Calculated properties

europium(II,III) sulfide in I$\bar{4}$3d
functional: r2SCAN
net moment: 2.71 μB/atom

Ge$_{5}$Ti$_{4}$W$_{2}$ in Ibam
functional: r2SCAN
states at Fermi level with spin-orbit coupling: 0.48 per eV per atom

Yb5Au3 in I4/mcm
functional: r2SCAN
width of hyperbolic range: 0.00 eV
mean interband ε2 from 800 to 2500 nm: 45

CuO$_{7}$Y$_{4}$ in C2/m
functional: HSE06
calculated least direct gap: 3.65 eV

F$_{4}$MgMn in Cm
functional: r2SCAN+U
net moment: 0.00 μB/atom

Fe$_{2}$IrNi$_{8}$ in C2/m
functional: r2SCAN
net moment: 1.13 μB/atom

Ga$_{8}$La$_{3}$Mg$_{3}$ in Immm
functional: r2SCAN
elastic constant (C44): 40.9 GPa
elastic constant (C55): 51.7 GPa
elastic constant (C66): 63.0 GPa

Ag$_{3}$Cl$_{6}$Yb in P$\bar{1}$
functional: r2SCAN+rVV10
electron mass (at 5° from [101]): 2.9 m_e
electron mass (at 7° from [1−10]): 27 m_e
electron mass (at 9° from [01−1]): 33 m_e